Relaxed structures from a DFT study of the recoil ejection of F from the surface of Mo(110), with half a layer of O in threefold hollows (2×1), then modified (added F: 7.2 per nm²)

They can include metastable forms, forms that only their symmetry keeps from distorting, and reference structures, such as a clean host or a free molecule. Many lattices were held, and may come from another functional. Learned potentials proposed many of the starting structures, and made any amorphous part.

A slab (8 F, 64 Mo and 8 O atoms), relaxed in r2SCAN with the first 32 atoms held:
80
Lattice="10.8912 0 0 -3.6304 10.2683 0 0 0 22.1" pbc="T T F"
Mo 0.908 1.284 2
Mo 3.63 1.284 2
Mo 6.353 1.284 2
Mo 9.076 1.284 2
Mo 0 3.851 2
Mo 2.723 3.851 2
Mo 5.446 3.851 2
Mo 8.168 3.851 2
Mo -0.908 6.418 2
Mo 1.815 6.418 2
Mo 4.538 6.418 2
Mo 7.261 6.418 2
Mo -1.815 8.985 2
Mo 0.908 8.985 2
Mo 3.63 8.985 2
Mo 6.353 8.985 2
Mo 0 0 4.223
Mo 2.723 0 4.223
Mo 5.446 0 4.223
Mo 8.168 0 4.223
Mo -0.908 2.567 4.223
Mo 1.815 2.567 4.223
Mo 4.538 2.567 4.223
Mo 7.261 2.567 4.223
Mo -1.815 5.134 4.223
Mo 0.908 5.134 4.223
Mo 3.63 5.134 4.223
Mo 6.353 5.134 4.223
Mo -2.723 7.701 4.223
Mo 0 7.701 4.223
Mo 2.723 7.701 4.223
Mo 5.446 7.701 4.223
Mo 0.885 1.297 6.445
Mo 6.332 1.296 6.436
Mo 2.698 3.868 6.447
Mo -0.93 6.431 6.445
Mo 4.517 6.43 6.436
Mo 0.883 9.002 6.447
Mo 3.625 1.286 6.469
Mo 9.056 1.297 6.455
Mo -0.011 3.868 6.472
Mo 5.43 3.86 6.497
Mo 8.154 3.873 6.464
Mo 1.81 6.42 6.469
Mo 7.241 6.431 6.455
Mo -1.826 9.002 6.472
Mo 3.615 8.995 6.497
Mo 6.339 9.007 6.464
Mo 8.049 0.143 8.647
Mo 4.391 2.624 8.625
Mo 6.234 5.277 8.647
Mo 2.576 7.758 8.625
Mo 5.382 0.044 8.723
Mo 10.774 0.049 8.689
Mo 2.575 0.06 8.688
Mo 1.729 2.634 8.67
Mo 7.202 2.608 8.721
Mo 9.884 2.663 8.684
Mo 0.76 5.194 8.688
Mo 3.567 5.178 8.723
Mo 8.959 5.184 8.689
Mo 5.387 7.742 8.721
Mo -0.086 7.769 8.67
Mo 8.069 7.797 8.684
O 6.758 0.992 9.901
O 3.14 3.542 9.87
O 0.414 3.555 9.868
O 8.566 3.581 9.893
O 4.942 6.126 9.901
O -1.401 8.689 9.868
O 1.325 8.676 9.87
O 6.75 8.715 9.893
F 4.075 0.947 10.106
F 1.358 0.974 10.138
F 9.546 0.971 10.122
F 5.888 3.57 10.05
F -0.457 6.108 10.138
F 2.26 6.081 10.106
F 7.731 6.106 10.122
F 4.073 8.704 10.05
